Simulation summary

gaseous GeCl2(OEt), name: dichloro(ethoxo)germanium
functional: binary-encounter-Bethe (BEB) theory on G0W0 levels//ωB97X-D3(BJ)
remark: not checked against measurements
total electron-impact ionization cross section at 10 eV: 0.0565 Å²
total electron-impact ionization cross section at 12 eV: 0.319 Å²
total electron-impact ionization cross section at 15 eV: 2.22 Å²
total electron-impact ionization cross section at 20 eV: 6.23 Å²
total electron-impact ionization cross section at 30 eV: 11.9 Å²
total electron-impact ionization cross section at 50 eV: 16.5 Å²

gaseous PBr3, name: phosphorus tribromide
functional: binary-encounter-Bethe (BEB) theory on G0W0 levels//ωB97X-D3(BJ)
remark: not checked against measurements
total electron-impact ionization cross section at 10 eV: 0.0120 Å²
total electron-impact ionization cross section at 12 eV: 0.909 Å²
total electron-impact ionization cross section at 15 eV: 3.62 Å²
total electron-impact ionization cross section at 20 eV: 7.85 Å²
total electron-impact ionization cross section at 30 eV: 12.9 Å²
total electron-impact ionization cross section at 50 eV: 16.1 Å²

gaseous Mo(NtBu)2Br2, name: dibromobis(tert-butylimido)molybdenum
functional: binary-encounter-Bethe (BEB) theory on G0W0 levels//ωB97X-D3(BJ)
remark: not checked against measurements
total electron-impact ionization cross section at 10 eV: 0.278 Å²
total electron-impact ionization cross section at 12 eV: 1.93 Å²
total electron-impact ionization cross section at 15 eV: 6.76 Å²
total electron-impact ionization cross section at 20 eV: 16.2 Å²
total electron-impact ionization cross section at 30 eV: 29.2 Å²
total electron-impact ionization cross section at 50 eV: 39.1 Å²

gaseous MoBr5, name: molybdenum pentabromide
functional: binary-encounter-Bethe (BEB) theory on Hartree-Fock orbitals with an ωB97M-V threshold
remark: not checked against measurements; its ionization threshold is unsure
total electron-impact ionization cross section at 10 eV: 0.0669 Å²

gaseous AlMe3(PMe3), name: trimethyl(trimethylphosphine)aluminium
functional: binary-encounter-Bethe (BEB) theory on G0W0 levels//ωB97X-D3(BJ)
remark: not checked against measurements
total electron-impact ionization cross section at 10 eV: 0.428 Å²
total electron-impact ionization cross section at 12 eV: 1.53 Å²
total electron-impact ionization cross section at 15 eV: 4.62 Å²
total electron-impact ionization cross section at 20 eV: 11.1 Å²
total electron-impact ionization cross section at 30 eV: 20.0 Å²
total electron-impact ionization cross section at 50 eV: 26.4 Å²

gaseous CoCl(CO)2, name: dicarbonylchlorocobalt
functional: binary-encounter-Bethe (BEB) theory on Hartree-Fock orbitals with an ωB97M-V threshold
remark: not checked against measurements
total electron-impact ionization cross section at 10 eV: 0.0774 Å²
total electron-impact ionization cross section at 12 eV: 0.383 Å²
total electron-impact ionization cross section at 15 eV: 1.42 Å²

gaseous LaMe2(OH), name: hydroxodimethyllanthanum
functional: binary-encounter-Bethe (BEB) theory on G0W0 levels//ωB97X-D3(BJ)
remark: not checked against measurements
total electron-impact ionization cross section at 10 eV: 0.871 Å²
total electron-impact ionization cross section at 12 eV: 1.93 Å²
total electron-impact ionization cross section at 15 eV: 4.25 Å²
total electron-impact ionization cross section at 20 eV: 7.75 Å²
total electron-impact ionization cross section at 30 eV: 12.2 Å²
total electron-impact ionization cross section at 50 eV: 15.7 Å²

gaseous MgCl(NMe2), name: chloro(dimethylamido)magnesium
functional: binary-encounter-Bethe (BEB) theory on G0W0 levels//ωB97X-D3(BJ)
remark: not checked against measurements
total electron-impact ionization cross section at 10 eV: 0.374 Å²
total electron-impact ionization cross section at 12 eV: 0.932 Å²
total electron-impact ionization cross section at 15 eV: 2.81 Å²
total electron-impact ionization cross section at 20 eV: 6.34 Å²
total electron-impact ionization cross section at 30 eV: 11.0 Å²
total electron-impact ionization cross section at 50 eV: 14.5 Å²

gaseous NbF2, name: niobium difluoride
functional: binary-encounter-Bethe (BEB) theory on G0W0 levels//ωB97X-D3(BJ)
remark: not checked against measurements
total electron-impact ionization cross section at 10 eV: 0.354 Å²
total electron-impact ionization cross section at 12 eV: 0.867 Å²
total electron-impact ionization cross section at 15 eV: 1.53 Å²
total electron-impact ionization cross section at 20 eV: 3.04 Å²
total electron-impact ionization cross section at 30 eV: 5.07 Å²
total electron-impact ionization cross section at 50 eV: 6.82 Å²

gaseous CoH, name: cobalt monohydride
functional: binary-encounter-Bethe (BEB) theory on Hartree-Fock orbitals with an ωB97M-V threshold
remark: not checked against measurements; Hartree-Fock's electronic state differs from DFT's, so it's rougher
total electron-impact ionization cross section at 10 eV: 0.556 Å²
total electron-impact ionization cross section at 12 eV: 1.08 Å²
total electron-impact ionization cross section at 15 eV: 1.80 Å²
total electron-impact ionization cross section at 20 eV: 2.73 Å²
total electron-impact ionization cross section at 30 eV: 3.82 Å²
total electron-impact ionization cross section at 50 eV: 4.45 Å²

gaseous Rh(hfac)(CO), name: carbonyl(hexafluoroacetylacetonato)rhodium
functional: binary-encounter-Bethe (BEB) theory on Hartree-Fock orbitals with an ωB97M-V threshold
remark: not checked against measurements
total electron-impact ionization cross section at 10 eV: 0.155 Å²
total electron-impact ionization cross section at 12 eV: 0.617 Å²
total electron-impact ionization cross section at 15 eV: 1.75 Å²
total electron-impact ionization cross section at 20 eV: 4.28 Å²

gaseous FeI(CO)3, name: tricarbonyliodoiron
functional: binary-encounter-Bethe (BEB) theory on G0W0 levels//ωB97X-D3(BJ)
remark: not checked against measurements; a ground state's spin is unsure
total electron-impact ionization cross section at 10 eV: 0.521 Å²
total electron-impact ionization cross section at 12 eV: 1.74 Å²
total electron-impact ionization cross section at 15 eV: 3.42 Å²
total electron-impact ionization cross section at 20 eV: 6.43 Å²
total electron-impact ionization cross section at 30 eV: 11.6 Å²
total electron-impact ionization cross section at 50 eV: 16.2 Å²

gaseous AgCl(C2H4), name: chloro(ethylene)silver
functional: binary-encounter-Bethe (BEB) theory on G0W0 levels//ωB97X-D3(BJ)
remark: not checked against measurements
total electron-impact ionization cross section at 10 eV: 0.128 Å²
total electron-impact ionization cross section at 12 eV: 1.04 Å²
total electron-impact ionization cross section at 15 eV: 2.86 Å²
total electron-impact ionization cross section at 20 eV: 6.02 Å²
total electron-impact ionization cross section at 30 eV: 10.5 Å²
total electron-impact ionization cross section at 50 eV: 14.1 Å²

gaseous ZrCp(NH2)3, name: triamido(cyclopentadienyl)zirconium
functional: binary-encounter-Bethe (BEB) theory on G0W0 levels//ωB97X-D3(BJ)
remark: not checked against measurements
total electron-impact ionization cross section at 10 eV: 0.793 Å²
total electron-impact ionization cross section at 12 eV: 2.41 Å²
total electron-impact ionization cross section at 15 eV: 5.59 Å²
total electron-impact ionization cross section at 20 eV: 11.3 Å²
total electron-impact ionization cross section at 30 eV: 19.0 Å²
total electron-impact ionization cross section at 50 eV: 25.2 Å²

gaseous GaCl2(iPr-amd), name: dichloro(N,N'-diisopropylacetamidinato)gallium
functional: binary-encounter-Bethe (BEB) theory on Hartree-Fock orbitals with an ωB97M-V threshold
remark: not checked against measurements
total electron-impact ionization cross section at 10 eV: 0.268 Å²
total electron-impact ionization cross section at 12 eV: 0.713 Å²
total electron-impact ionization cross section at 15 eV: 3.22 Å²
total electron-impact ionization cross section at 20 eV: 9.96 Å²
total electron-impact ionization cross section at 30 eV: 20.3 Å²
total electron-impact ionization cross section at 50 eV: 29.3 Å²

gaseous [AlI3]2, name: aluminium triiodide dimer
functional: binary-encounter-Bethe (BEB) theory on G0W0 levels//ωB97X-D3(BJ)
remark: not checked against measurements
total electron-impact ionization cross section at 10 eV: 0.219 Å²
total electron-impact ionization cross section at 12 eV: 4.02 Å²
total electron-impact ionization cross section at 15 eV: 11.7 Å²
total electron-impact ionization cross section at 20 eV: 21.7 Å²
total electron-impact ionization cross section at 30 eV: 32.8 Å²
total electron-impact ionization cross section at 50 eV: 38.2 Å²

gaseous SbH2(OtBu), name: (tert-butoxo)dihydridoantimony
functional: binary-encounter-Bethe (BEB) theory on G0W0 levels//ωB97X-D3(BJ)
remark: not checked against measurements
total electron-impact ionization cross section at 10 eV: 0.0691 Å²
total electron-impact ionization cross section at 12 eV: 0.769 Å²
total electron-impact ionization cross section at 15 eV: 2.83 Å²
total electron-impact ionization cross section at 20 eV: 7.18 Å²
total electron-impact ionization cross section at 30 eV: 13.3 Å²
total electron-impact ionization cross section at 50 eV: 18.0 Å²

gaseous SnMeI3, name: triiodo(methyl)tin
functional: binary-encounter-Bethe (BEB) theory on G0W0 levels//ωB97X-D3(BJ)
remark: not checked against measurements
total electron-impact ionization cross section at 10 eV: 0.143 Å²
total electron-impact ionization cross section at 12 eV: 2.61 Å²
total electron-impact ionization cross section at 15 eV: 7.08 Å²
total electron-impact ionization cross section at 20 eV: 13.1 Å²
total electron-impact ionization cross section at 30 eV: 20.0 Å²
total electron-impact ionization cross section at 50 eV: 23.7 Å²